DFT results

CsAu (Pm-3m, #221), at 2 GPa
functional: rSCAN
CBM effective mass: 0.23 m0

Kr (Fm-3m, #225)
functional: r2SCAN+D3(BJ)
CBM effective mass: 0.47 m0
lab value: Kr (solid, Fm-3m): electron mass 0.5 m_e (from Wannier series of methyl iodide impurity, impurity absorption spectra)

Al6P3AsSb2 (P3m1, #156)
functional: r2SCAN
CBM effective mass: 0.36 m0

MgSn2ZnO4 (Imm2, #44)
functional: vdW-DF-cx
CBM effective mass: 0.24 m0

MgAgCl3 (P-31m, #162)
functional: AK13
CBM effective mass: 1.09 m0

AlB2N3 (C2/m, #12)
functional: rev-vdW-DF2
remark: doubtful
CBM effective mass: 0.67 m0

Ba2PbGe2O7 (I4/mmm, #139), at 10 GPa
functional: PBEsol
CBM effective mass: 0.51 m0

Sr2ZrSnO6 (C2/m)
functional: r2SCAN
CBM effective mass: 0.53 m0

C10H4N2S2 (P-1, #2)
functional: HSE06+D3
remark: doubtful
CBM effective mass: 2.29 m0

CsK2Ag3C6 (C2/m), on the lattice of RbK2Ag3C6
functional: r2SCAN
remark: doubtful
CBM effective mass: 0.50 m0

In2GaSe2S (P3m1, #156), at 1 GPa
functional: HLE17
CBM effective mass: 0.18 m0

InAl6P7 (R3m), -1% uniaxial strain along [11-20]
functional: PBEsol
CBM effective mass: 0.33 m0

CsBe2I5 (C2, #5)
functional: AM05
CBM effective mass: 0.44 m0

CaCd3Se2Te2 (P3m1)
functional: r2SCAN
CBM effective mass: 0.16 m0

AsSeCl (P21/m, #11)
functional: r2SCAN+D3(BJ)
CBM effective mass: 0.57 m0

C3H8ClNO4 (P21/c, #14), at 2 GPa
functional: r2SCAN+D3(BJ)-ATM
CBM effective mass: 1.30 m0

CO2 (Cmce), at 1 GPa
functional: optB86b-vdW
CBM effective mass: 0.75 m0

Sc6YGaN8 (C2, #5)
functional: r2SCAN
remark: doubtful
CBM effective mass: 0.29 m0

CdSiO3 (P21/c)
functional: PBEsol+D3
CBM effective mass: 0.37 m0

monoclinic ScOF (P21/c), +2% biaxial strain in the (001) plane, other dimensions held
functional: r2SCAN
CBM effective mass: 2.77 m0

BaLaNO (R3m), -2.4% biaxial strain in the (0001) plane
functional: r2SCAN
CBM effective mass: 0.59 m0

ordered In0.6Al0.4P (R3m, #160)
functional: r2SCAN
CBM effective mass: 0.38 m0

CH4 (I-43m, #217)
functional: vdW-DF
CBM effective mass: 0.67 m0

Cs3RbSe2 (I-42d)
functional: LDA
CBM effective mass: 0.38 m0